Crystal; Space group; Theory; Remark; Formation energy [eV atom⁻¹]
monoclinic Sr2Ca2Ga3GeN4; Pm; DFT (PBEsol); -; -0.72
Ta2FeCu; P4/mmm; AM05; -; 0.02
3C-BaRuO3; -; SevenNet-l3i5 (machine-learned potential); -; -1.71
rhombohedral TaNb6Co6; R-3m; mBEEF; doubtful: it includes the strain energy of another functional's geometry; -0.16
cubic Ge7C; P-43m; optB88-vdW; doubtful: it includes the strain energy of another functional's geometry; 0.30
hexagonal TiCoGe; P6_3mc; MACE-MPA-0 (machine-learned potential); -; -0.61
monoclinic Mo2Cr2C3; C2/m; DFT (r2SCAN); -; 0.01
V6NiPd; Pm-3; SevenNet-l3i5 (machine-learned potential); -; -0.13
Mg3Y3PtAgAl; P-6; DFT (LDA); doubtful: it includes the strain energy of another functional's geometry; -0.54
Ag2HgSiSe3Te; Cm; DFT (r2SCAN); doubtful: it includes the strain energy of another functional's geometry; -0.26
orthorhombic Ga2S2ClI; Pmm2; rev-vdW-DF2; -; -0.75
BaCaNi2Si2; P4mm; OFR2; -; -0.53
trigonal In2AlPAs2; P3m1; MS1; -; -0.35
rhombohedral In2Pb3S3Te3; R3m; DFT (LDA); doubtful: it includes the strain energy of another functional's geometry; -0.36
monoclinic Hf2Al2C3; C2/m; DFT (r2SCAN); -; -0.54
orthorhombic Rh5CuAl6; Cmmm; DFT (r2SCAN); -; -0.99